Q: What does BEEF-vdW on rev-vdW-DF2 geometries give for an ordered monolayer of the alkyne C12H5F17 (R-C≡CH → RCC* + ½ H2, R = 1H,1H,2H,2H-perfluorodecyl) on unmodified tantalum (110) (1-molecule cell, 3.26 molecules/nm²) (remark: this kind of calculation missed its lab check; such changes were mostly too negative)?
A: The work function change upon coating is 0.63 eV.

Q: What does r2SCAN give for an In atom (neighbours O at 2.08, 2.09, 2.14, 2.20 and 2.23 Å; nearest metal Zn at 2.92 Å; 2.09 Å from the defect) at an O vacancy with one H 2.6 Å away (charge 0; as H on metal; the missing O was bonded to 3 In; the metals nearest to the vacant site are In at 2.0 Å, In at 2.1 Å, In at 2.3 Å, Zn at 3.3 Å and Zn at 3.3 Å) in amorphous In-Zn oxide (In:Zn = 5:1) (remark: not checked against measurements; a learned potential made the glass; it may ionize in a larger cell; this method's Ga and In couplings were 30 to 70% too small in two measured radicals; the isotropic part lacks core polarization; this form is never the stable one in HSE06)?
A: The isotropic hyperfine parameter a for In-115 is 167 MHz, the ¹¹⁵In A-tensor principal value (smallest by absolute value) is 157 MHz, the ¹¹⁵In HFCC (intermediate-magnitude principal component) is 158 MHz and the largest-magnitude principal value of the ¹¹⁵In hyperfine tensor is 185 MHz.